First-principles data

Crystal	Space group	Functional	a [angstrom]	Cell length b [angstrom]	Unit cell dimension c [angstrom]	Theoretical density [g/cc]	Average nearest-neighbor distance [angstrom]	Angle β between the conventional lattice vectors a and c [°]
Hf₂S₂SeTe	Pm, monoclinic	PBE+D3(BJ)	6.240	3.573	12.97	7.212	2.593	91.40